DFT results

Compound, Symmetry, Functional, Remark, Result
CaPd3P, Aea2, r²SCAN, -, field gradient Vzz (P) -2.64 ×10²¹ V/m²; field gradient's asymmetry (P) 0.68
Br6In2LaLi, P21/c, r2SCAN+rVV10, -, theoretical band gap 3.14 eV
Fe2Ni3, R-3m, r²SCAN, "metallic, and in good metals electrons carry most of the heat", bulk over shear modulus 2.62; longitudinal sound speed 5.84 km/s; transverse sound speed 2.94 km/s; mean sound speed 3.30 km/s; Debye temperature 440 K; minimum lattice thermal conductivity 1.3 W/(m K)
Ca5In, P4/mmm, r²SCAN, -, field gradient Vzz (In) -4.78 ×10²¹ V/m²; field gradient's asymmetry (In) 0.00; quadrupole coupling size (In) 89.2 MHz; highest NQR line (In) 14.9 MHz
HfIrTa, Pmmn, r²SCAN, -, reflectance (450 nm) 49 %; reflectance (550 nm) 54 %; reflectance (633 nm) 56 %; reflectance (650 nm) 57 %
SrMg2Bi2, C2/m, HSE, -, theoretical band gap 0.48 eV
Ag2InSe3, Fdd2, r2SCAN+rVV10, -, "electrons per atom (filled shells, Ag 4d) 9.7; band centre from the Fermi level (filled shells, Ag 4d) -3.61 eV; electrons per atom (filled shells, In 5s) 1.0; band centre from the Fermi level (filled shells, In 5s) -6.15 eV; electrons per atom (filled shells, In 5p) 1.6; electrons per atom (filled shells, Se 4p) 4.7"
FeNbRuZn, I-4m2, r²SCAN, -, unscreened plasma energy of free electrons 2.61 eV; least unscreened plasma energy over polarisations 2.52 eV; lowest plasmon 15.48 eV; sunlight absorbed by an opaque piece 41 %; daylight through a 10 nm film 19 %; width of hyperbolic range 0.00 eV